Simulation summary

## VSc<sub>2</sub>Na<sub>2</sub>O<sub>6</sub> (space group C2/m)
r2SCAN+U results
hole eff. mass (7° from [101]): 5.6 m_e
hole effective mass along [010]: 12 m_e
hole eff. mass (3° from [10−1]): 26 m_e